DFT results

amorphous Ta4N, without spin, neighbours within 0.45 Å of the summed covalent radii
functional: r2SCAN
remark: a learned potential made the glass
average coordination number of N by Ta: 5.83
average coordination number of Ta by N: 1.46
mean number of tantalum atoms coordinating each Ta atom: 12.63